Nb4InTe4Se4 (R3m) by r²SCAN+rVV10 → interband spacing to the next-higher band at the electron band edge 0.28 eV, smallest energy separation to the next band among states near the valence band maximum 0.25 eV, minimum eigenvalue of the hole effective-mass tensor 4.45 m_0, mh* along the heaviest direction 8.09 m_0, magnitude of the exchange splitting of the valence band edge 0.18 eV, splitting between the top two valence bands at the VBM 0.40 eV